amorphous In-Ga-Zn-O (In:Ga:Zn = 3:1:1), O atom (bonded to 2 In and 1 Zn; 2.40 Å from the defect) at an O vacancy holding one H (charge -1; as H on metal; the missing O was bonded to 2 In and 2 Zn; nearest metals Zn at 1.7 Å, In at 1.9 Å, Zn at 2.2 Å, In at 2.4 Å and Zn at 3.3 Å)
functional: HSE06 on r2SCAN geometries
remark: such values missed their lab check; a learned potential made the glass; it may ionize in a larger cell; metals trap two of the electrons, and in HSE06 such forms are almost never as stable as charge +1
NQCC C_Q for ¹⁷O: 5.37 MHz

amorphous indium-zinc oxide (1:2 In:Zn), O atom (of a hydroxyl; neighbours Zn at 1.92 Å (which has 4 O), Zn at 2.02 Å (4 O), In at 2.34 Å (6 O); H at 1.031 Å; 1.03 Å from the defect) at interstitial H (charge +1; as a hydroxyl; nearest metals Zn at 2.3 Å, Zn at 2.4 Å, Zn at 2.5 Å, In at 2.6 Å and Zn at 2.7 Å)
functional: HSE06 on r2SCAN geometries
remark: such values missed their lab check; a learned potential made the glass; includes a lasting rearrangement of the glass
NQCC C_Q for ¹⁷O: -2.26 MHz
EFG asymmetry parameter η: 0.65

amorphous In-Ga-Zn oxide (In:Ga:Zn = 4:1:1), O atom (bonded to 3 In and 1 Zn; 2.83 Å from the defect) at an O vacancy (charge 0; the missing O was bonded to 2 In, 1 Ga and 1 Zn; nearest metals Zn at 1.7 Å, Ga at 1.7 Å, In at 2.4 Å, In at 2.4 Å and Ga at 3.3 Å)
functional: HSE06 on r2SCAN geometries
remark: such values missed their lab check; a learned potential made the glass
NQCC C_Q for ¹⁷O: 4.33 MHz

amorphous In2O3, O atom (bonded to 4 In; 3.75 Å from the defect) at interstitial H (charge +1; as a hydroxyl; nearest metals In at 2.5 Å, In at 2.6 Å, In at 2.7 Å, In at 2.8 Å and In at 2.9 Å)
functional: DFT (r2SCAN)
remark: such values missed their lab check; a learned potential made the glass
NQCC C_Q for ¹⁷O: 3.35 MHz
EFG asymmetry parameter η: 0.43

amorphous In-Ga-Zn-O (In:Ga:Zn = 1:2:1), O atom (bonded to 2 In and 1 Ga; 3.21 Å from the defect) at an O vacancy (charge 0; the missing O was bonded to 2 In and 1 Ga; nearest metals Zn at 1.5 Å, Ga at 1.8 Å, In at 2.2 Å, In at 2.4 Å and In at 3.7 Å)
functional: LAK on r2SCAN geometries
remark: such values missed their lab check; a learned potential made the glass
NQCC C_Q for ¹⁷O: 5.78 MHz

amorphous In-Ga-Zn-O (In:Ga:Zn = 2:3:1), O atom (bonded to 3 In and 1 Ga at 1.95 to 2.32 Å), defect-free, quenched sample 4
functional: HSE06 on r2SCAN geometries
remark: such values missed their lab check; a learned potential made the glass; the sign means little, as η is near 1
NQCC C_Q for ¹⁷O: -3.44 MHz

amorphous indium-gallium oxide (1:5 In:Ga), O atom (bonded to 3 Ga at 1.91 to 1.94 Å), defect-free, quenched sample 8
functional: DFT (r2SCAN)
remark: such values missed their lab check; a learned potential made the glass
NQCC C_Q for ¹⁷O: 4.26 MHz
EFG asymmetry parameter η: 0.79

a-InGaZnO4 at a low density of 5.24 g/cm³, O atom (bonded to 1 Ga and 3 Zn; to 1 Ga and 2 Zn without the defect; 2.57 Å from the defect) at an O vacancy with one H 2.6 Å away (charge -1; as H on metal; the missing O was bonded to 2 In and 2 Zn; the metals nearest to the vacant site are In at 1.6 Å, In at 2.0 Å, Zn at 2.2 Å, Zn at 2.3 Å and Ga at 3.4 Å)
functional: HSE06 on r2SCAN geometries
remark: such values missed their lab check; a learned potential made the glass; metals trap two of the electrons, and in HSE06 such forms are almost never as stable as charge +1
NQCC C_Q for ¹⁷O: 4.00 MHz

amorphous indium-zinc oxide (1:5 In:Zn), O atom (bonded to 4 Zn; 3.99 Å from the defect) at an O vacancy (charge 0; the missing O was bonded to 1 In and 3 Zn; nearest metals Zn at 1.7 Å, In at 1.8 Å, Zn at 2.1 Å, Zn at 2.2 Å and Zn at 3.2 Å)
functional: HSE06 on r2SCAN geometries
remark: such values missed their lab check; a learned potential made the glass; includes a lasting rearrangement of the glass
NQCC C_Q for ¹⁷O: 2.45 MHz

amorphous indium-gallium oxide (2:1 In:Ga), O atom (bonded to 2 In and 1 Ga; 3.83 Å from the defect) at interstitial H (charge +1; as a hydroxyl; nearest metals Ga at 2.5 Å, In at 2.7 Å, In at 2.8 Å, Ga at 3.1 Å and In at 3.1 Å)
functional: LAK on r2SCAN geometries
remark: such values missed their lab check; a learned potential made the glass; includes a lasting rearrangement of the glass
NQCC C_Q for ¹⁷O: 4.22 MHz

amorphous gallium-zinc oxide (1:2 Ga:Zn), O atom (of a hydroxyl; neighbours Ga at 1.85 Å (which has 4 O), Zn at 2.00 Å (4 O), Zn at 2.32 Å (5 O); H at 1.002 Å; 1.0 Å from the defect) at interstitial H (charge +1; as a hydroxyl; nearest metals Zn at 2.2 Å, Ga at 2.5 Å, Zn at 2.5 Å, Zn at 2.9 Å and Ga at 3.0 Å)
functional: DFT (r2SCAN)
remark: such values missed their lab check; a learned potential made the glass; the sign means little, as η is near 1
NQCC C_Q for ¹⁷O: 4.77 MHz
EFG asymmetry parameter η: 0.95

amorphous In-Ga-Zn oxide (In:Ga:Zn = 1:4:1), O atom (bonded to 2 Ga and 1 Zn at 1.83 to 1.98 Å), defect-free, quenched sample 8
functional: HSE06 on r2SCAN geometries
remark: such values missed their lab check; a learned potential made the glass
NQCC C_Q for ¹⁷O: 5.44 MHz

amorphous Ga-Zn oxide (Ga:Zn = 5:1), O atom (bonded to 2 Ga and 1 Zn; 3.92 Å from the defect) at an O vacancy (charge 0; the missing O was bonded to 3 Ga; nearest metals Ga at 1.5 Å, Ga at 1.7 Å, Ga at 2.4 Å, Ga at 3.1 Å and Ga at 3.4 Å)
functional: HSE06 on r2SCAN geometries
remark: such values missed their lab check; a learned potential made the glass
NQCC C_Q for ¹⁷O: 5.30 MHz

amorphous indium-zinc oxide (1:3 In:Zn), O atom (bonded to 1 In and 3 Zn at 1.89 to 2.10 Å), defect-free, quenched sample 7
functional: DFT (r2SCAN)
remark: such values missed their lab check; a learned potential made the glass
NQCC C_Q for ¹⁷O: -3.84 MHz
EFG asymmetry parameter η: 0.43

amorphous gallium-zinc oxide (1:5 Ga:Zn), O atom (bonded to 4 Zn; 3.32 Å from the defect) at an O vacancy (charge 0; the missing O was bonded to 1 Ga and 3 Zn; nearest metals Zn at 1.5 Å, Zn at 1.6 Å, Zn at 1.6 Å, Ga at 2.6 Å and Zn at 3.2 Å)
functional: HSE06 on r2SCAN geometries
remark: such values missed their lab check; a learned potential made the glass
NQCC C_Q for ¹⁷O: 1.95 MHz

amorphous indium-zinc oxide (5:1 In:Zn), O atom (bonded to 3 In; 2.82 Å from the defect) at interstitial H (charge -1; as H on metal; nearest metals In at 1.8 Å, In at 1.9 Å, Zn at 2.2 Å, Zn at 3.5 Å and In at 3.5 Å)
functional: HSE06 on r2SCAN geometries
remark: such values missed their lab check; a learned potential made the glass; usually not the lowest form at this charge
NQCC C_Q for ¹⁷O: 3.63 MHz

amorphous indium-zinc oxide (2:1 In:Zn), O atom (bonded to 3 In and 1 Zn; 2.76 Å from the defect) at an O vacancy holding one H (charge -1; as H on metal; the missing O was bonded to 3 In; nearest metals In at 1.7 Å, In at 1.9 Å, In at 2.2 Å, In at 3.3 Å and In at 3.7 Å)
functional: DFT (r2SCAN)
remark: such values missed their lab check; a learned potential made the glass; it may ionize in a larger cell; metals trap two of the electrons, and in HSE06 such forms are almost never as stable as charge +1
NQCC C_Q for ¹⁷O: 2.39 MHz
EFG asymmetry parameter η: 0.50

amorphous gallium-zinc oxide (2:1 Ga:Zn), O atom (bonded to 1 Ga and 2 Zn at 1.82 to 1.95 Å), defect-free, quenched sample 8
functional: DFT (r2SCAN)
remark: such values missed their lab check; a learned potential made the glass
NQCC C_Q for ¹⁷O: 4.91 MHz
EFG asymmetry parameter η: 0.21

amorphous In-Ga-Zn-O (In:Ga:Zn = 2:1:3), O atom (bonded to 1 In and 3 Zn at 1.94 to 2.19 Å), defect-free, quenched sample 6
functional: HSE06 on r2SCAN geometries
remark: such values missed their lab check; a learned potential made the glass
NQCC C_Q for ¹⁷O: 1.26 MHz

amorphous Ga-Zn oxide (Ga:Zn = 1:1), O atom (bonded to 1 Ga and 2 Zn; 2.58 Å from the defect) at interstitial H (charge -1; as H on metal; nearest metals Zn at 1.6 Å, Zn at 2.0 Å, Zn at 3.2 Å, Ga at 3.2 Å and Zn at 3.5 Å)
functional: DFT (r2SCAN)
remark: such values missed their lab check; a learned potential made the glass; usually not the lowest form at this charge
NQCC C_Q for ¹⁷O: 4.92 MHz
EFG asymmetry parameter η: 0.38

amorphous indium-gallium oxide (1:1 In:Ga), O atom (bonded to 2 In and 1 Ga; 3.59 Å from the defect) at interstitial H (charge +1; as a hydroxyl; nearest metals Ga at 2.4 Å, Ga at 2.5 Å, Ga at 2.5 Å, Ga at 2.6 Å and In at 3.2 Å)
functional: HSE06 on r2SCAN geometries
remark: such values missed their lab check; a learned potential made the glass
NQCC C_Q for ¹⁷O: 3.80 MHz

amorphous Ga2O3, O atom (bonded to 3 Ga at 1.87 to 1.90 Å), defect-free, quenched sample 7
functional: HSE06 on r2SCAN geometries
remark: such values missed their lab check; a learned potential made the glass
NQCC C_Q for ¹⁷O: 6.67 MHz

amorphous In-Ga-Zn-O (In:Ga:Zn = 3:2:1), O atom (bonded to 2 In and 1 Ga; to 3 In and 1 Ga without the defect; 3.14 Å from the defect) at an O vacancy holding one H (charge -1; as H on metal; the missing O was bonded to 4 In; nearest metals In at 1.9 Å, In at 2.1 Å, In at 2.4 Å, In at 2.9 Å and Ga at 3.5 Å)
functional: HSE06 on r2SCAN geometries
remark: such values missed their lab check; a learned potential made the glass; it may ionize in a larger cell; metals trap two of the electrons, and in HSE06 such forms are almost never as stable as charge +1
NQCC C_Q for ¹⁷O: 4.91 MHz

amorphous In-Ga-Zn-O (In:Ga:Zn = 5:1:3), O atom (bonded to 2 In and 2 Zn; 3.73 Å from the defect) at interstitial H (charge -1; as a hydroxyl; nearest metals Zn at 2.5 Å, Zn at 2.8 Å, In at 2.8 Å, In at 2.8 Å and Zn at 2.8 Å)
functional: DFT (r2SCAN)
remark: such values missed their lab check; a learned potential made the glass; it may ionize in a larger cell; metals trap two of the electrons, and in HSE06 such forms are almost never as stable as charge +1; includes a lasting rearrangement of the glass
NQCC C_Q for ¹⁷O: -2.44 MHz
EFG asymmetry parameter η: 0.89

amorphous In-Ga-Zn-O (In:Ga:Zn = 5:1:6), O atom (bonded to 2 In and 1 Zn; to 3 In and 1 Zn without the defect; 2.87 Å from the defect) at an O vacancy holding two H (charge +2; as one H on metal and a hydroxyl; the missing O was bonded to 1 In and 2 Zn; nearest metals Zn at 1.9 Å, Zn at 2.0 Å, In at 2.2 Å, Zn at 2.7 Å and Zn at 3.1 Å)
functional: LAK on r2SCAN geometries
remark: such values missed their lab check; a learned potential made the glass
NQCC C_Q for ¹⁷O: 2.14 MHz

amorphous In-Zn oxide (In:Zn = 1:1), O atom (bonded to 1 In and 2 Zn; 2.63 Å from the defect) at an O vacancy with one H 2.2 Å away (charge -1; as H on metal; the missing O was bonded to 2 In and 1 Zn; the metals nearest to the vacant site are In at 1.6 Å, In at 1.8 Å, Zn at 2.3 Å, In at 3.2 Å and In at 3.3 Å)
functional: HSE06 on r2SCAN geometries
remark: such values missed their lab check; a learned potential made the glass; the structure isn't a minimum in HSE06; it may ionize in a larger cell; metals trap two of the electrons, and in HSE06 such forms are almost never as stable as charge +1
NQCC C_Q for ¹⁷O: 4.20 MHz

amorphous In-Ga-Zn oxide (In:Ga:Zn = 2:1:2), O atom (bonded to 1 Ga and 2 Zn; 2.95 Å from the defect) at two interstitial H from a split H2 (charge 0; as one H on metal and a hydroxyl; the metals nearest to either H are In at 1.9 Å, Zn at 2.4 Å, Zn at 2.4 Å, Zn at 2.5 Å and Zn at 2.5 Å)
functional: HSE06 on r2SCAN geometries
remark: such values missed their lab check; a learned potential made the glass
NQCC C_Q for ¹⁷O: -3.21 MHz

amorphous In-Ga-Zn-O (In:Ga:Zn = 10:1:1), O atom (bonded to 3 In and 1 Zn; 3.90 Å from the defect) at an O vacancy holding two H (charge +2; as one H on metal and a hydroxyl; the missing O was bonded to 2 Ga and 1 Zn; nearest metals Ga at 1.8 Å, Zn at 1.9 Å, Ga at 2.8 Å, Ga at 3.2 Å and In at 3.5 Å)
functional: HSE06 on r2SCAN geometries
remark: such values missed their lab check; a learned potential made the glass
NQCC C_Q for ¹⁷O: 4.19 MHz

amorphous In-Ga oxide (In:Ga = 1:2), O atom (bonded to 2 In and 1 Ga; 2.86 Å from the defect) at interstitial H (charge -1; as H on metal; nearest metals Ga at 1.7 Å, In at 1.9 Å, In at 2.4 Å, Ga at 2.9 Å and Ga at 3.4 Å)
functional: LAK on r2SCAN geometries
remark: such values missed their lab check; a learned potential made the glass; usually not the lowest form at this charge
NQCC C_Q for ¹⁷O: 4.65 MHz

amorphous In-Ga-Zn-O (In:Ga:Zn = 1:1:2), O atom (neighbours Zn at 1.86 Å (which has 3 O), Ga at 1.87 Å (4 O), Ga at 1.89 Å (4 O); 3.33 Å from the defect) at an O vacancy (charge +2; the missing O was bonded to 2 In and 1 Ga; nearest metals In at 2.3 Å, In at 2.3 Å, Ga at 3.2 Å, Ga at 3.3 Å and Ga at 3.3 Å)
functional: HSE06 on r2SCAN geometries
remark: such values missed their lab check; a learned potential made the glass; includes a lasting rearrangement of the glass
NQCC C_Q for ¹⁷O: 5.79 MHz
EFG asymmetry parameter η: 0.51

amorphous In-Ga-Zn-O (In:Ga:Zn = 1:1:4), O atom (bonded to 1 Ga and 2 Zn; 3.33 Å from the defect) at an O vacancy (charge 0; the missing O was bonded to 4 Zn; nearest metals Zn at 1.6 Å, Zn at 1.9 Å, Zn at 1.9 Å, Zn at 3.0 Å and In at 3.6 Å)
functional: DFT (r2SCAN)
remark: such values missed their lab check; a learned potential made the glass
NQCC C_Q for ¹⁷O: 4.46 MHz
EFG asymmetry parameter η: 0.23

amorphous indium-gallium oxide (3:1 In:Ga), O atom (bonded to 3 In; 2.56 Å from the defect) at interstitial H (charge -1; as H on metal; nearest metals In at 1.8 Å, In at 1.9 Å, In at 3.0 Å, In at 3.1 Å and In at 3.1 Å)
functional: HSE06 on r2SCAN geometries
remark: such values missed their lab check; a learned potential made the glass; usually not the lowest form at this charge
NQCC C_Q for ¹⁷O: 3.07 MHz